{"formula": "WRhPd", "sg": "Imm2", "xc": "r²SCAN", "theoretical band-gap energy [eV]": 0.0}
{"formula": "silver gallium telluride (AgGaTe₂)", "sg": "I4̄2d", "lab value": "band gap = 1.32 eV (chalcopyrite, 298 K, direct)", "xc": "r²SCAN+rVV10", "theoretical band-gap energy [eV]": 0.8}